DFT results

Crystal, Functional, Remark, Binding energy of the free neutral atom to the sheet (positive if bound) [eV]
one F adatom on the Se-terminated face of free-standing Janus WSSe monolayer (2H phase), r2SCAN+rVV10, not checked against measurements, 1.49